Formula; Space group; Theory; Result
GaInPd₂Ba; P4/nmm, No. 129; DFT (r2SCAN); "mean Bader charge (Ba) 1.27 e; mean Bader charge (Pd) -0.84 e; mean Bader charge (In) 0.22 e; mean Bader charge (Ga) 0.20 e"
CaAu6Si2; P4/mmm; DFT (r2SCAN); "mean Bader charge (Ca) 1.47 e; mean Bader charge (Au) -0.43 e; mean Bader charge (Si) 0.56 e"